DFT results

| formula | case | method | remark | result |
|---|---|---|---|---|
| H2O adsorbed on Ir(111) precovered with 7.8 Cl per nm² | 1.03 nm² cell | RPBE//rev-vdW-DF2 | the same calculation in rev-vdW-DF2 missed its lab check on clean surfaces; the layer rearranges into a higher form than its reference, and a lower one may exist; the search may have missed a lower arrangement of the layer | adsorption energy (negative if bound) -0.20 eV; change in adsorption energy from the clean surface (positive if weaker) -0.12 eV |
| N2O adsorbed on bare In0.5Ga0.5As(110) | coverage 0.69 per nm², intact | ωB97M-V//r²SCAN+rVV10 | the same calculation in r2SCAN+rVV10 missed its lab check; the alloy is an ordered stand-in | adsorption energy (negative if bound) -0.36 eV |
| HCOOH adsorbed on Ru(0001) precovered with 1.3 cod per nm² | 1.59 nm² cell, cod: 1,5-cyclooctadiene | rev-vdW-DF2 | this method missed its lab check on clean surfaces | adsorption energy (negative if bound) -0.72 eV |
| adsorbed MoBr4 on the Si-terminated (110) surface of Mo3Si at a preadsorbed Si coverage of 17.7 atoms nm⁻² | slab area 1.35 × 10⁻¹⁴ cm² per cell | r²SCAN+rVV10//rev-vdW-DF2 | the same calculation in rev-vdW-DF2 missed its lab check on clean surfaces; the surface itself rearranges; the search may have missed a lower arrangement of the layer | adsorption energy (negative if bound) -2.45 eV |